Al(CH3CH(CH2)CH3)(CH3) adsorbed on Al-terminated Al3Ta(110) by rev-vdW-DF2 => d_min(Al_ads-Al_surf) 2.61 angstrom, d(Al_ads–Ta_surf), shortest 2.69 angstrom, d(C_ads–Al_surf), shortest 2.21 angstrom, max. Al-C bond length (adsorbate) 2.20 angstrom, d(C–C) in the adsorbate 1.53 angstrom
Al(C2H5)3 on Al/Sc-terminated Al3Sc(111) by rev-vdW-DF2 => d_min(Al_ads-Al_surf) 2.91 angstrom, d(Al_ads–Sc_surf), shortest 3.05 angstrom, d(C_ads–Sc_surf), shortest 2.64 angstrom, d(H_ads–Sc_surf), shortest 2.15 angstrom, max. Al-C bond length (adsorbate) 2.06 angstrom, maximum C–C bond distance in the adsorbate 1.54 angstrom
Al(C2H5)(acac) adsorbed on Al-terminated θ-CuAl2(001), acac: acetylacetonate by rev-vdW-DF2 => d_min(Al_ads-Al_surf) 2.67 angstrom, d(O_ads–Al_surf), shortest 1.86 angstrom, d(C_ads–Al_surf), shortest 2.17 angstrom, Al–C bond distance in the adsorbate 1.96 angstrom, maximum C–C bond distance in the adsorbate 1.54 angstrom, max. Al-O bond length (adsorbate) 1.86 angstrom
Al(CH3CH(CH2)CH3)3(ads) on Al3Ti(110) (Al termination) by rev-vdW-DF2 => d_min(Al_ads-Al_surf) 2.68 angstrom, d(C_ads–Al_surf), shortest 2.31 angstrom, max. Al-C bond length (adsorbate) 2.17 angstrom, maximum C–C bond distance in the adsorbate 1.54 angstrom
Al(CH3) adsorbate on RuAl(100), Al-terminated by rev-vdW-DF2 => d_min(Al_ads-Al_surf) 2.71 angstrom, d(Al_ads–Ru_surf), shortest 3.12 angstrom, d(C_ads–Al_surf), shortest 2.29 angstrom, Al–C bond distance in the adsorbate 2.16 angstrom, max. C-H bond length (adsorbate) 1.11 angstrom